Computed values

1. O-deficient site (V_O) with added N close to the a-Al2O3/a-InGaZn4O7 interface, z = 0.7 Å into amorphous Al2O3, with z = 0 at interface 1: HISS (remark: one site in one model; the same calculation in HSE06 missed its lab check) 0/-1 trap level above the valence band edge of amorphous InGaZn4O7 2.91 eV
2. CuBr (110) surface, reaction Cu* + TMEDA(g) → Cu(TMEDA)* (TMEDA = tetramethylethylenediamine) at a top Cu atom (originally bonded to 3 Br), 1.78 nm² supercell: RPBE//r2SCAN+rVV10 (remark: not checked against measurements; the whole slab distorted, so it may not be the real surface) reaction energy of ligand uptake 0.06 eV
3. F-covered Si(111) at 1.3 F atoms/nm², starting from the clean (2×2) reconstruction with adatoms and rest atoms, removal of one surface atom as SiF2(g), 1.53 nm² supercell: HSE06//r2SCAN+rVV10 (remark: not checked against measurements; an upper bound) minimum removal energy over the sites sampled, any ligands coming from the surface 3.62 eV
4. single-silanol-terminated (101) surface of α-cristobalite SiO2 with a hydroxyl density of 4.9 nm⁻², etch step (*CH2)SiF(CH3)2 + HF(g) + NH3(g) → *CH3 + NH3(g) + SiF2(CH3)2(g) (HF breaking the last Si-C back bond, with NH3 as the proton's relay), cell area 1.63 nm²: transition-state theory on HSE06-D3(BJ)//r2SCAN+rVV10 with a CCSD(T) cluster correction (remark: r2SCAN+rVV10 missed its lab check on barriers; a higher saddle may lie on the way) log₁₀[k(25 °C)/s⁻¹] for reaction from the adsorbed complex -15.6, log₁₀[k(250 °C)/s⁻¹] for reaction from the adsorbed complex -3.6, log₁₀[k(600 °C)/s⁻¹] for reaction from the adsorbed complex 2.8
5. TaH2F3 + H2 → TaH3F2 + HF (gas-phase protonolysis): transition-state theory with Eckart tunneling on ωB97M-V//ωB97X-D3(BJ) (remark: this method missed its lab check on rates) log₁₀[k∞(100 °C)/(cm³ molec⁻¹ s⁻¹)] -31.7, log₁₀[k∞(200 °C)/(cm³ molec⁻¹ s⁻¹)] -27.5, log₁₀[k∞(300 °C)/(cm³ molec⁻¹ s⁻¹)] -24.8, log₁₀[k∞(400 °C)/(cm³ molec⁻¹ s⁻¹)] -22.9
6. HfO2 (Pca21), fluorine–magnesium complex (F_O–Mg_Hf), charge 0, spin 1/2, on the O site with 3 Hf at a mean 2.10 Å, about C1 symmetry, nucleus: O with 2 Hf at 2.00 to 2.09 Å and 1 Mg at 2.16 Å, 2.62 Å from the atom with the most spin: PBEsol on HSE06 geometries (remark: this charge is never the stable one; the electron may be partly the host's own) isotropic ¹⁷O hyperfine constant A_iso -8.83 MHz, ¹⁷O anisotropic HFCC A_aniso (A∥ = A_iso + 2A_aniso) -18.0 MHz, ¹⁷O quadrupole coupling constant -1.27 MHz, spin density integrated over the atom's Voronoi cell 0.116 electrons
7. SiH3Cl on Si-terminated IrSi(011) (cell axes b < a < c) pre-covered with 5.1 F/nm², supercell area of 1.57 nm²: r2SCAN+rVV10//rev-vdW-DF2 (remark: the same calculation in rev-vdW-DF2 missed its lab check on clean surfaces; it may split as it lands) energy of adsorption (negative = exothermic) -0.68 eV
8. reaction Rh(acac)(cod)* → Rh(CH3C(O)CHC(CH2)O)(cod)* + H* on Rh(211) precovered with 11.2 H per nm², 1.78 nm² cell, acac: acetylacetonate, cod: 1,5-cyclooctadiene: r2SCAN+rVV10//rev-vdW-DF2 (remark: the same calculation in rev-vdW-DF2 missed its lab check on clean surfaces' barriers; any barrier to entering the layer is left out; the slab's lower magnetic state isn't used) transition-state level on the energy profile, with the gas-phase reactant as zero -2.47 eV
9. ordered Ga0.25Al0.75P (P-43m), interstitial chromium atom (Cr_i), atomically ordered alloy: DFT-HSE06 (remark: a lower state may be missing; a less sure level; may be too deep; less sure for a partly filled d or f shell; this method missed its lab check) charge-state transition level (+1/0) referenced to the VBM 2.24 eV, charge-state transition level (+1/0) under the CBM 0.07 eV
10. gaseous MoCl(NMe2), name: chloro(dimethylamido)molybdenum: binary-encounter-Bethe (BEB) theory on G0W0 levels//ωB97X-D3(BJ) (remark: not checked against measurements) electron-impact total ionization cross section (TICS) at 8 eV 0.0303 Å², electron-impact total ionization cross section (TICS) at 10 eV 0.660 Å², electron-impact total ionization cross section (TICS) at 12 eV 1.85 Å², electron-impact total ionization cross section (TICS) at 15 eV 4.28 Å², electron-impact total ionization cross section (TICS) at 20 eV 8.36 Å², electron-impact total ionization cross section (TICS) at 30 eV 13.7 Å²
11. a-In–Ga–Zn–O with cation ratio In:Ga:Zn = 2:1:3, O atom (bonded to 1 In and 2 Ga; 3.89 Å from the defect) at an O vacancy holding one H (charge -1; as H on metal; the missing O was bonded to 3 In and 1 Zn; nearest metals In at 2.0 Å, In at 2.1 Å, Zn at 2.4 Å, Zn at 3.2 Å and Zn at 3.2 Å): DFT-r2SCAN (remark: not checked against measurements; a learned potential made the glass; it may ionize in a larger cell; metals trap two of the electrons, and in HSE06 such forms are almost never as stable as charge +1; includes a lasting rearrangement of the glass; without the cell's charged background, about 0.2 eV higher per unit of positive charge; with the core hole its sign may differ) initial-state oxygen 1s core-electron binding energy minus its mean value in the film without defects 0.18 eV, O 1s BE shift (initial state only, same atom, defective minus pristine) 0.09 eV
12. an O vacancy near the interface of GeO2 on Ge(110), 2.0 Å into the amorphous GeO2 from interface 1, at a site bonded to 2 Ge, Fermi level at the VBM of Ge, against O2 molecules: DFT-r2SCAN (remark: one site in one model; not checked against measurements) formation energy (q = 0) 2.85 eV
13. perovskite CaTiO3 with 1 Bi_Ca and 1 Li_Ca substitutions in 8 formula units, lowest-energy configuration found, zero stress, space group Pm: HSE06 on r2SCAN+rVV10 geometries (remark: not checked against measurements) calculated band gap 3.50 eV
14. antimony interstitial in amorphous Si3N4, charge state q = -1, electron chemical potential at midgap, average over the cells' most stable sites: DD-PBE0 on r2SCAN geometries (remark: not checked against measurements; a learned potential made the glass; the guest binds to a flaw of the glass in some cells) E_sol vs. isolated Sb atom 0.88 eV
15. pristine Ta(110), N atom (bonded to 2 H and C, and to Ta of the surface) of intact adsorbed aniline, adsorbate coverage of 0.81 per nm²: PBEsol ΔSCF on r2SCAN+rVV10 geometries (remark: not checked against measurements) core-level N 1s binding-energy shift (relative to N bonded to 2 H and C in gaseous aniline, after adding the adsorbate-free surface's work function) 0.35 eV
16. C-type Y2O3, aluminum–aluminum complex (Al_Y–Al_Y), q = -1, S = 1/2, 6-fold and 6-fold coordinated Y sites with mean O–Y distances of 2.28 and 2.28 Å, approximate C1 symmetry: r2SCAN on HSE06 geometries net spin magnetization summed over all Al sites 0.01 electrons, net spin magnetization summed over all O sites 0.38 electrons, net spin magnetization summed over all Y sites 0.61 electrons
17. CdTe:P (F-43m, N_P = 2.3×10²⁰ cm⁻³, 1.56% of Te sites), without spin-orbit coupling, r2SCAN+rVV10 cell size and shape kept as before doping, periodically spaced neutral dopants: TASK on r2SCAN geometries (remark: the same calculation in HSE06 missed its lab check) ΔEBM (pristine host, rigid-band model, equal hole density) 0.161 eV, conductivity effective mass of the undoped host with the same number of holes in the rigid-band model 0.604 m₀, unscreened plasma frequency ħω_p (rigid-band model of the undoped host, same hole density) 0.718 eV
18. InGaZnO4 (P2/m), nitrogen–zinc complex (N_O–Zn_Ga), ordered cation arrangement, at the O site with 2 Ga and 2 Zn nearest neighbours, mean distance 1.99 Å, net magnetization 2 μB in charge state +2 and 1 μB in charge state +1, metastable structure in charge state +1: r2SCAN + one-dimensional multiphonon theory with HSE06 coupling (remark: one charge is never the lowest (negative U); depends on where the coupling is taken; such values missed their lab check badly, and real capture can be far faster) direct non-radiative multiphonon capture cross-section for holes at 300 K, defect initially in charge state +1 1.5e-20 cm²
19. hexagonal La2O3, silicon-for-lanthanum substitution (Si_La), total spin moment of 1 μB in the 0 charge state and 0 μB in the -1 charge state, with a metastable structure in the -1 charge state: DFT-r2SCAN (remark: one charge is never the lowest (negative U); depends on the cell's size; the host also self-traps holes; such values missed their lab check) luminescence band width at 0 K for capture of a hole by the defect with charge -1 0.40 eV
20. one In atom filling a single Zr vacancy 4.3 Å beneath the Si-terminated (021) facet of ZrSi2, c shortest, b longest axis (c < a < b): rev-vdW-DF2 (remark: this method missed its lab check on pure metals) reaction energy of In-for-Zr substitution by InH3 gas, with 3/2 H2(g) and solid Zr as by-products 2.89 eV
21. monoclinic ZrO2 (P21/c), interstitial N, net spin 1 μB at charge 0 and 0 μB at charge -1, in a metastable form at charge 0: DFT-HSE06 (remark: one charge is never the lowest (negative U)) mass-weighted atomic displacement between the relaxed 0 and -1 charge states 3.18 amu^½ Å, ΔR_max between charge states 0 and -1 0.36 Å
22. Ti2CN (I41/amd), interstitial sodium atom (Na_i), atomically ordered alloy: optB86b-vdW on r2SCAN geometries (remark: not checked against measurements) E_sol(Na) vs. bulk Na 9.72 eV
23. hydroxylated α-Al2O3(0001) surface with 15.3 bridging OH groups per nm², band of the Al-O stretch of OH bonded to two Al (mixed with the bend of OH bonded to two Al; the lower in wavenumber of 2 such; one mode per cell) at the reacting site after the step O-H* + Hf(MeCp)2Me(OMe) → O-Hf(MeCp)2(OMe)* + CH4, 1.4 nm² surface cell: r2SCAN+rVV10 (remark: the product may have lower forms) mean internuclear distance r of the bonds taking part in the stretch 1.825 Å, axial component of the bond's Cartesian interatomic force constant 10.1 eV/Å²
24. clean α-Fe2O3(01-12) surface, top Fe atom (originally bonded to 5 O) carrying 2 hfac (the surface has 2 H on its O atoms), 1.35 nm² supercell: r2SCAN+rVV10 (remark: a state may be metastable; crowded by its periodic images) Fe Bader charge 1.86 e, total Bader charge of the ligands -1.53 e, displacement of the Fe atom away from the surface 1.15 Å, shortest Fe–surface bond length 1.86 Å, number of surface bonds retained by the Fe atom 3
25. RhAl (Pm-3m), zirconium-for-aluminum substitution (Zr_Al): DFT-r2SCAN (remark: not checked against measurements) defect formation energy of dissolved Zr, chemical potentials fixed by bulk Zr and bulk Al 1.08 eV
26. Si-doped InN (P63mc, 6.25% of In sites substituted, 2.0×10²¹ cm⁻³), periodically doped with neutral impurities, r2SCAN cell parameters from before doping, excluding SOC: LAK on r2SCAN geometries (remark: the same calculation in HSE06 missed its lab check) Fermi level relative to the valence band maximum 2.142 eV, increase in the optical gap ΔEg,opt 2.054 eV, electron optical effective mass 0.607 m₀, bare plasma energy 2.13 eV
27. missing O atom near the interface of amorphous ZrO2 with amorphous SiO2, z = 0.3 Å into amorphous ZrO2, with z = 0 at interface 1: DFT-r2SCAN (remark: one site in one model; one charge is only metastable; the glass itself may hold the carrier; the same calculation in HSE06 missed its lab check) -1/-2 trap level above the valence band edge of amorphous ZrO2 4.00 eV
28. MnCl2 (10-14) surface, reaction Mn* + THF(g) → Mn(THF)* at a top Mn atom (originally bonded to 5 Cl), 1.58 nm² supercell: HSE06-D3(BJ)//r2SCAN+rVV10 (remark: not checked against measurements) reaction energy of ligand uptake -1.00 eV
29. gaseous MnCl3, name: manganese trichloride: binary-encounter-Bethe (BEB) theory on G0W0 levels//ωB97X-D3(BJ) (remark: not checked against measurements) electron-impact total ionization cross section (TICS) at 100 eV 12.8 Å², electron-impact total ionization cross section (TICS) at 200 eV 10.3 Å², electron-impact total ionization cross section (TICS) at 500 eV 6.16 Å², electron-impact total ionization cross section (TICS) at 1000 eV 3.77 Å²
30. a single Co adatom at an A step (with a square microfacet) of Ag(111): r2SCAN+rVV10 (remark: this method missed its lab check on barriers) upper-terrace diffusion barrier (hopping) 0.063 eV, energy barrier for hops parallel to the step, at its lower edge 0.391 eV, activation energy for hopping down over the step edge, starting at the upper edge 0.544 eV, Ehrlich-Schwoebel (ES) barrier, hopping mechanism, as descent saddle minus terrace saddle 0.488 eV, activation energy for step descent via the exchange mechanism, starting at the upper edge 0.223 eV, ES barrier for descent by exchange, E_saddle(step) − E_saddle(terrace) 0.167 eV
31. CH3OH(ads) → CH3O(ads) + H(ads) on Ru(0001) at an O precoverage of 11.8 nm⁻², supercell area of 1.02 nm²: r2SCAN+rVV10//rev-vdW-DF2 (remark: not checked against measurements) reaction energy with each species adsorbed separately 0.35 eV
32. reactant complex of the gas-phase ligand exchange ScCp2Cl + Al(CH3)3 → Sc(CH3)CpCl + Al(CH3)2Cp, singlet state: PBE0-D3(BJ)//ωB97X-D3(BJ) (remark: not checked against measurements) enthalpy change from the free reactants at 298 K -113.0 kJ/mol